r2SCAN molecular dynamics gives one impact of a neutral 15 eV He atom on bare W(100) (incident along the normal, on a line that passes 0.19 Å from W 1.5 Å below the top and 0.21 Å from W 4.7 Å below the top, slab at 0 K) (remark: one trajectory, not a mean) a kinetic energy of the atoms that stay (at the run's end, after 97 fs) of 0.54 eV, a gain in potential energy (at the run's end, after 97 fs) of 0.53 eV and an energy carried off by the damping that stands for the surrounding solid (at the run's end, after 97 fs) of 0.01 eV.